DFT results

- UPu3P4 (Pm-3m): r2SCAN electrons per atom (filled shells, U 6d) 2.6, electrons per atom (filled shells, U 5f) 2.8, band centre from the Fermi level (filled shells, U 5f) -0.62 eV, electrons per atom (filled shells, Pu 6d) 2.4, electrons per atom (filled shells, Pu 5f) 5.2, band centre from the Fermi level (filled shells, Pu 5f) -1.16 eV
- Rb2Ac2HfS6 (C2/m): r²SCAN+rVV10 electrons per atom (filled shells, S 3p) 4.8, band centre from the valence band top (filled shells, S 3p) -1.24 eV
- C12H10N4 (P21/c): r²SCAN+rVV10 electrons per atom (filled shells, C 2p) 2.7, band centre from the valence band top (filled shells, C 2p) -4.80 eV, electrons per atom (filled shells, H 1s) 0.7, band centre from the valence band top (filled shells, H 1s) -5.72 eV, electrons per atom (filled shells, N 2p) 3.4, band centre from the valence band top (filled shells, N 2p) -3.36 eV
- In2RuI8 (C2/m): r²SCAN+rVV10 electrons per atom (filled shells, In 5s) 1.1, band centre from the valence band top (filled shells, In 5s) -6.39 eV, electrons per atom (filled shells, In 5p) 1.6, electrons per atom (filled shells, Ru 4d) 7.3, band centre from the valence band top (filled shells, Ru 4d) -1.46 eV, electrons per atom (filled shells, I 5p) 5.1